Q: What does DFT (PBE) give for Mg2ZnO3 [C2/m]?
A: The harmonic average of the effective mass of holes over crystal directions is 1.394 m0.